Computed values

Compound	System	Functional	Remark	N 1s binding energy shift relative to defect-free bulk in the initial-state approximation (single atom 3.5 Å from the defect centre) [eV]
beta-Si3N4	V_N–H_i complex, charge state -2, at the N site coordinated by 3 Si at 1.73–1.74 Å	r2SCAN meta-GGA	such values missed their lab check	-0.81